Computed values

Rb3MgH5 [I4/mcm], K substitutional on Rb (8-fold site), sublattice concentration 1/12
functional: r2SCAN meta-GGA
energy of substitution: 0.00 eV

La6SiGe2Se3 [P-1], point defect Sb_Ge, 1 out of 6
functional: GAM
remark: doubtful: it includes the strain energy of another functional's geometry
energy of substitution: -1.07 eV

LaRhSn [P31m], Bi substituting for Sn, 1 in 9
functional: DFT (PBEsol)
energy of substitution: 0.24 eV

rutile SnO2 [P42/mnm], Ni substituting for Sn, 1 in 8
functional: DFT (PBEsol)
energy of substitution: 4.45 eV

rock-salt MnN [Fm-3m], point defect H_N, 1 out of 16
functional: r2SCAN meta-GGA
remark: not the ground state
energy of substitution: 1.63 eV

A15 Nb3Si [Pm-3n], point defect Hf_Nb, 1 out of 24
functional: r2SCAN meta-GGA
energy of substitution: 0.38 eV

Zr2VCN2 [P3m1], point defect Mn_V, 1 out of 4
functional: MACE-MPA-0 (machine-learned potential)
energy of substitution: 1.16 eV

V2Ru [I4/mmm], point defect Pd_Ru, 1 out of 9
functional: r2SCAN meta-GGA
energy of substitution: 1.35 eV

K6CuSi2O8 [P-1], point defect P_O (site 4 of 4), 1 out of 16
functional: vdW-DF2
remark: doubtful: it includes the strain energy of another functional's geometry
energy of substitution: 5.88 eV

Rb2KAu3Bi2 [R-3m], Se substituting for Bi, 1 in 8
functional: r2SCAN meta-GGA
remark: doubtful
energy of substitution: -0.52 eV

beta-Ti3Au [Pm-3n], point defect Fe_Ti, 1 out of 24
functional: HSE06 hybrid DFT
remark: doubtful: the cells may be in different spin or electronic states, so their differences needn't come from the stated change
energy of substitution: -0.53 eV

In2Ga3Sb5 [F222], point defect Cd_Ga (site 2 of 2), 1 out of 9
functional: HSE06 hybrid DFT
energy of substitution: 0.78 eV

Nb3V2C2N3 [P3m1], point defect Zr_Nb (site 1 of 3), 1 out of 12
functional: r2SCAN meta-GGA
energy of substitution: 0.53 eV

SrAgCuSi2 [I-4m2], Zn substituting for Si, 1 in 10
functional: PET-OMat-S (machine-learned potential)
energy of substitution: 0.43 eV

Hg4STe3 [R3m], Cd substituting for Hg (site 4 of 4), 1 in 16
functional: WC
remark: doubtful: it includes the strain energy of another functional's geometry
energy of substitution: -0.40 eV

In3AlP2Sb2 [Pm], point defect Sn_P (next to 1 Al and 3 In), 1 out of 8
functional: r2SCAN+rVV10+SOC
remark: doubtful: it includes the strain energy of another functional's geometry
energy of substitution: 1.50 eV

Zr2Pd9Ge [P4/mmm], point defect Sc_Zr, 1 out of 4
functional: HSE06 hybrid DFT
energy of substitution: -0.46 eV

WMoS2Se2, point defect Cl_S (next to 2 Mo and 1 W) in a sheet, 1 out of 12
functional: DFT (PBEsol)
remark: doubtful
energy of substitution: 1.24 eV

Nb2RhCo2 [P4/mbm], point defect Ag_Rh, 1 out of 6
functional: r2SCAN meta-GGA
energy of substitution: 1.14 eV

TaSi2 [P3112], point defect Ru_Ta, 1 out of 9
functional: DFT (PBEsol)
energy of substitution: 0.69 eV

SrSnF6 [R-3], point defect In_Sn, 1 out of 4
functional: MACE-MPA-0 (machine-learned potential)
energy of substitution: 2.60 eV

Hf2TiNbSi8 [Pm], point defect Sc_Hf (site 1 of 2), 1 out of 4
functional: r2SCAN+SOC
remark: doubtful: it includes the strain energy of another functional's geometry
energy of substitution: -0.21 eV

In5Al2Sb7 [Cm], point defect Cd_In (site 1 of 5), 1 out of 15
functional: PET-OMat-S (machine-learned potential)
energy of substitution: 0.38 eV

RuCoCu2 [P4/mmm], Mn substituting for Co, 1 in 9
functional: HSE06 hybrid DFT
remark: doubtful: it includes the strain energy of another functional's geometry
energy of substitution: -0.11 eV